DFT results

## MgCo₆Ga₆ intermetallic (P6/mmm)
PBEsol results
lattice parameter a: 4.917 Å
cell length c: 7.938 Å
ρ: 7.954 g cm⁻³
mean nearest-neighbour distance: 2.463 Å

## Mg2SnSiN4 (C2), at 4 GPa
HSE06@PBE results
calculated minimum vertical band gap: 3.695 eV

## LuAP (R3c), on the lattice of InAlO3
PBE results
lowest optical phonon frequency at Γ (imaginary shown as negative): 125.3 cm^-1

## gallium aluminum arsenide Ga₂Al₅As₇ (C2), -1.5% biaxial strain in the (100) plane
PET-OMat-S+D3(BJ) (machine-learned potential) results
energy relative to the unstrained structure: 3.737 meV per atom
half-trace of the in-plane stress tensor (compression negative): -1.791 GPa

## Fe2RhCo (Cmmm), +1.5% biaxial strain in the (100) plane
PW91 results
density of states within about 0.2 eV of the Fermi energy: 0.888 states/eV per atom
spin polarization ratio near the Fermi energy: -62.16 %
maximum spin magnetic moment on a single atom: 2.944 μ_B

## Al3 As1 N1 P1 (P3m1)
PBE results
isotropic shear modulus μ (Hill approximation): 37.13 GPa
VRH Young's modulus: 97.87 GPa
elastic stiffness c11: 130.1 GPa
elastic stiffness c12: 71.99 GPa
elastic stiffness c13: 52.00 GPa
elastic stiffness c33: 199.8 GPa

## yttrium iron silicide YFe₂Si₂ (I4/mmm), -1% biaxial strain in the (001) plane
PBEsol results
density of states within about 0.2 eV of the Fermi energy: 0.986 states/eV per atom
energy relative to the unstrained structure: 2.395 meV per atom
half-trace of the in-plane stress tensor (compression negative): -2.388 GPa

## Co3Ni2Si10 (Immm), +3.6% shear strain between [001] and [100]
r²SCAN results
calculated Eg: 0.00 eV

## Bi1 Sb1 Se1 Te2, 2D sheet
PBEsol results
lattice parameter a: 4.201 Å
cell length b: 7.296 Å
mean nearest-neighbour distance: 2.978 Å
vertical height h between the lowest and highest atoms: 7.154 Å

## calcium hafnium titanium oxide Ca₃HfTi₂O₉ (P3̄m1)
r²SCAN results
ρ: 4.891 g cm⁻³
mean nearest-neighbour distance: 2.070 Å
lattice parameter a: 5.537 Å
cell length c: 6.885 Å
average Ca-site bond length (12 nearest neighbors): 2.787 Å

## P1 Pb1 S3, 2D sheet, +2% biaxial strain in its plane
HSE06 results
E_vac − E_CBM: 4.04 eV

## cesium potassium nickel oxide CsK₂Ni₂O₄ (Cmcm)
PBE+U results
maximum spin magnetic moment on a single atom: 1.040 μ_B

## Ge2NbAsTe5 (P3m1)
HSEsol results
calculated Eg: 0.00 eV

## CdPbSn (Fmmm)
MACE-MPA-0 (machine-learned potential) results
remark: without LO-TO splitting
highest phonon wavenumber at q = 0 (without LO–TO splitting): 142 cm^-1

## magnesium europium antimonide Mg₃Eu₂Sb₄ (Cmce)
PBE+U results
maximum spin magnetic moment on a single atom: 6.730 μ_B

## InGa2B2As5 (I-4m2)
PBEsol results
remark: doubtful: the gap is so narrow that the bands may be inverted
electron band mass: 0.07 mₑ

## MgLa2TiO6 (P21/c), at 9 GPa
PBE results
electron band mass: 2.00 mₑ

## barium tin titanium oxide Ba₃Sn₂TiO₉ (P4/mmm)
rigid-ion Morse (force field) results
isotropic shear modulus μ (Hill approximation): 91.97 GPa
VRH Young's modulus: 230.7 GPa
elastic stiffness c11: 253.5 GPa
elastic stiffness c12: 105.1 GPa
elastic stiffness c13: 108.0 GPa
elastic stiffness c33: 258.6 GPa

## CaZrAsBr (Pmmm)
PBEsol results
ρ: 5.304 g cm⁻³
mean nearest-neighbour distance: 2.728 Å
lattice parameter a: 4.012 Å
cell length b: 4.094 Å
cell length c: 5.455 Å
average Zr-site bond length (6 nearest neighbors): 2.820 Å

## Zr2SnPtS8, sheet
PBE results
E_vac − E_CBM: 5.64 eV

## vanadium iridium nickel silicide V₂IrNiSi₂ (R3m)
PET-OMat-S (machine-learned potential) results
lowest optical phonon frequency at Γ (imaginary shown as negative): 118.4 cm^-1

## Re1 Se1 Te1 (Pm)
optB88-vdW results
formation enthalpy: -0.04 eV per atom

## ordered ZnS₀.₅Te₀.₅ (R3m)
MACE-MPA-0 (machine-learned potential) results
isotropic shear modulus μ (Hill approximation): 21.08 GPa
VRH Young's modulus: 55.27 GPa
elastic stiffness c11: 82.03 GPa
elastic stiffness c12: 33.11 GPa
elastic stiffness c13: 26.79 GPa
elastic stiffness c33: 101.9 GPa

## YAuTi2O6 (Pmn21)
SevenNet-0 (machine-learned potential) results
remark: without LO-TO splitting
highest phonon wavenumber at q = 0 (without LO–TO splitting): 659 cm^-1